B2 AuSc, neutral Au vacancy defect ($\mathrm{Vac_{Au}}$), Au-rich | r²SCAN | unrelaxed formation energy 2.07 eV | change of net moment 0.0 μB
delta1-MoN, W in dilute solid solution | r²SCAN (remark: it replaces Mo) | heat of solution at saturation 0.39 eV | change of volume 0.3 Å³ per solute atom